Simulation summary

crystal  symmetry  case  functional  remark  formation energy [eV]
Sc2GaAl5N8  Cm  neutral Ga interstitial, 32-atom cell, from the pure elements  DFT-LDA  doubtful: it includes the strain energy of another functional's geometry  6.88
Ca2Zn3InGa4  P-4m2  neutral Ga-on-Zn antisite (8-fold site), 30-atom cell, from the pure elements  HSE06 hybrid DFT  doubtful: it includes the strain energy of another functional's geometry  -0.07
HfZr3NbN5  I4mm  neutral Hf-on-Zr antisite (site 3 of 3), 50-atom cell, from the pure elements  PET-OMAD-S (machine-learned potential)  doubtful: the cells may differ in a second way, such as a distortion that only some of them made, so their differences needn't come from the stated change  -0.08
Zn6S4SeTe  Cm  neutral S vacancy (site 3 of 4), 36-atom cell, from the pure elements  HSE06 hybrid DFT  -  3.78
HfRh2Zn  P4/mmm  neutral Zn vacancy, 32-atom cell, from the pure elements  r²SCAN+SOC  doubtful: it includes the strain energy of another functional's geometry  2.37
orthorhombic Pb4S3Se  Pmmm  neutral S on the Se site (S_Se), 32-atom supercell, elemental reference states  r2SCAN meta-GGA  doubtful: it includes the strain energy of another functional's geometry  -0.05
CuMnSnSe4  Imma  neutral Cu vacancy, 28-atom cell, from the pure elements  GAM  doubtful: it includes the strain energy of another functional's geometry  -0.04
tetragonal CaGa2SiN4  I-42m  neutral Si vacancy (V_Si), 32-atom supercell, elemental reference states  r²SCAN+rVV10  -  11.33
orthorhombic Y5Ga2Sn  Fmmm  neutral Sn on the Ga site (Sn_Ga), 32-atom supercell, elemental reference states  HSE06 hybrid DFT  doubtful: it includes the strain energy of another functional's geometry  -0.28
monoclinic Sc6GeSe2S3  C2/m  neutral Se vacancy (V_Se), 36-atom supercell, elemental reference states  r2SCAN meta-GGA  -  4.04
orthorhombic Cu2MnZrS4  Fmm2  neutral Cu vacancy (V_Cu), 32-atom supercell, elemental reference states  r2SCAN meta-GGA  doubtful  1.10
hexagonal K2NaBi  P63/mmc  neutral K vacancy (V_K), 32-atom supercell, elemental reference states  PET-OMat-S (machine-learned potential)  -  0.83
tetragonal Y8S7  I4/mmm  neutral Y vacancy (V_Y) (site 3 of 3), 30-atom host supercell, S-rich regime  r²SCAN+SOC  doubtful: it includes the strain energy of another functional's geometry  -2.62
BaRu2Ge2  Fddd  neutral Ru interstitial, 30-atom cell, from the pure elements  PET-MAD-S 1.6 (machine-learned potential)  -  2.61
Zr5Pb3O  P63/mcm  neutral Pb vacancy, 36-atom cell, from the pure elements  DFT (PBEsol)  -  2.71
monoclinic Ti3SiO8  P2/m  neutral Ti vacancy (V_Ti) (site 1 of 2), 48-atom supercell, elemental reference states  r²SCAN+D3(BJ)  -  15.33
trigonal Ga4Al2P5As  P3m1  neutral Ga vacancy (V_Ga) (site 1 of 4), 36-atom supercell, elemental reference states  DFT-LDA  doubtful: it includes the strain energy of another functional's geometry  4.35
tetragonal Zr4FeCu3  P4/mmm  neutral Cu vacancy (V_Cu) (site 1 of 2), 32-atom supercell, elemental reference states  DFT (PBEsol)  -  1.21
HfZr3  Pmm2  neutral Zr-on-Hf antisite, 32-atom cell, Hf-rich  r2SCAN meta-GGA  -  -0.01
Rb4HCl2Br  P2/m  neutral Rb vacancy (next to 2 Br, 3 Cl and 1 H), 32-atom cell, from the pure elements  r²SCAN+D3(BJ)-ATM  -  3.83
trigonal BaSr2S3  P-3m1  neutral Ba vacancy (V_Ba), 24-atom supercell, elemental reference states  SCAN+rVV10  doubtful: it includes the strain energy of another functional's geometry  8.11
rhombohedral CoPt2Ni2  R3m  neutral O interstitial (O_i), 35-atom supercell, elemental reference states  r2SCAN meta-GGA  -  3.25
cubic MgZrPdAg  F-43m  neutral Ag on the Zr site (Ag_Zr), 32-atom supercell, elemental reference states  HSE06 hybrid DFT  doubtful: it includes the strain energy of another functional's geometry  0.66
monoclinic LaAg6Al6  C2/m  neutral Al on the Ag site (Al_Ag) (site 1 of 3), 26-atom supercell, elemental reference states  r²SCAN-L  doubtful: it includes the strain energy of another functional's geometry  0.08
Rb2CdPb  Cmcm  neutral Pb vacancy, 32-atom cell, from the pure elements  r²SCAN+rVV10  doubtful: it includes the strain energy of another functional's geometry  1.76
SrAg3Ga  I4mm  neutral Ga vacancy, 25-atom cell, from the pure elements  BEEF-vdW  doubtful: it includes the strain energy of another functional's geometry  -0.90
LaAg5  F-43m  neutral La vacancy, 24-atom cell, La-rich  r2SCAN meta-GGA  -  3.05
orthorhombic Y3Si  Pnma  neutral Y vacancy (V_Y) (3-fold site), 32-atom host supercell, Y-rich regime  SOGGA11  doubtful: it includes the strain energy of another functional's geometry  1.52
orthorhombic InAlSe3  Cmc21  neutral Se on the Al site (Se_Al), 30-atom supercell, elemental reference states  r²SCAN+D4  doubtful: it includes the strain energy of another functional's geometry  3.84
orthorhombic Ru2PtAl3  Cmmm  neutral Al vacancy (V_Al) (14-fold site), 24-atom supercell, elemental reference states  r2SCAN meta-GGA  -  4.65
triclinic La6GeP2Te3  P-1  neutral Te vacancy (V_Te) (site 1 of 2), 36-atom supercell, elemental reference states  PET-MAD-S 1.6 (machine-learned potential)  -  4.42
trigonal Ba3Hf2ZrO9  P-3m1  neutral Ba vacancy (V_Ba) (site 1 of 2), 45-atom supercell, elemental reference states  r²SCAN+D3(BJ)-ATM  -  9.77